Simulation summary

formula, symmetry, functional, remark, ΔEf [eV atom⁻¹]
trigonal Ba1 Mo1 O6 P1, P312, DFT-r2SCAN, not the ground state, -2.42
cubic Ag1 In1 La1 Sr1, F-43m, LAK, -, -0.43
Pd2CuAl4, P4/mmm, DFT-HSE06, doubtful: it includes the strain energy of another functional's geometry, -0.69
orthorhombic Ag3 Ni1, Pmmm, DFT-r2SCAN, -, 0.20
Pb3Sn3S2Se4, P-3m1, SG4, -, -0.48
orthorhombic P1 Se1 V1, Immm, DFT-r2SCAN, doubtful, -0.62
monoclinic Au1 Li5 O4, C2/m, r2SCAN+D3(BJ), doubtful: it includes the strain energy of another functional's geometry, -1.71
Mg3Pd2Ag3, P-62m, AM05, -, -0.34
cubic In2 Ni1, Fm-3m, MS2, -, -0.16
rhombohedral Cl6 Cs1 Pb2 Tl1, R3, DFT (LDA), doubtful: it relaxed to a cell whose proportions differ from the given one's by over 8%, -1.55
monoclinic C3 Nb2 W1, Cm, optB88-vdW, doubtful: it includes the strain energy of another functional's geometry, -0.24
orthorhombic Pt1 Ru1 Zn1 Zr1, Pmmm, DFT-HSE06, -, -0.82